an O vacancy holding one H in amorphous In-Ga-Zn oxide (In:Ga:Zn = 3:1:2), Fermi level at the conduction band minimum, against ½O2 and ½H2 by HSE06 (remark: a learned potential made the glass; not checked against measurements) => standard deviation over sites of the formation energy (charge +1) 0.26 eV